DFT results

compound  symmetry  system  functional  remark  ⁶⁹Ga isotropic hyperfine coupling [MHz]  b(⁶⁹Ga) (axial hf term, A∥ = a + 2b) [MHz]
wurtzite GaN  P63mc  Ag on Ga's site, charge 0, spin 1, about Cs symmetry, nucleus: Ga with 4 N at 1.94 to 1.95 Å, 1.94 Å from the atom with the most spin, mean of 2 alike, the lower in axial coupling's size of 2 such  DD-PBE0 on HSE06 geometries  the isotropic part lacks core polarization  -29.0  -0.50
β-gallium(III) oxide  -  bismuth replacing gallium, charge +1, spin 1/2, on the Ga site with 6 O at a mean 2.00 Å, about Cs symmetry, nucleus: Ga with 6 O at 1.93 to 2.09 Å, 5.52 Å from the atom with the most spin, mean of 2 alike  DD-PBE0 on HSE06 geometries  the isotropic part lacks core polarization  13.0  0.17
ZB gallium(III) arsenide  -  tellurium replacing arsenic next to a gallium vacancy, charge 0, spin 1, about C3v symmetry, nucleus: Ga with 4 As at 2.45 to 2.46 Å, 4.82 Å from the atom with the most spin, mean of 6 alike  PBEsol on HSE06 geometries  the ground state is unsure; probably depends on the cell's size; the isotropic part lacks core polarization  -4.45  0.23
zinc-blende GaP  F-43m  O on P's site next to a vacancy of Ga, charge -1, spin 1/2, about C1 symmetry, nucleus: Ga with 4 P at 2.33 to 2.38 Å, 2.33 Å from the atom with the most spin  HSE06  the isotropic part lacks core polarization  -40.2  2.10